DFT results

formula  space group  case  theory  distance from the Au atom to its nearest neighbour, As (charge +1) [Å]  distance from the Au atom to its nearest neighbour, Se (charge -1) [Å]
GeAsSe  Pnna  interstitial gold (Au_{i})  HSE  2.48  2.41